[rev-vdW-DF2] η-AuSn4 (001) surface in No. 68, thickness t = 13.3 Å: workfunction = 4.4 eV
[PBE+SOC] SnC in Fm-3m, (001) surface, 11.9 Å film: workfunction = 4.1 eV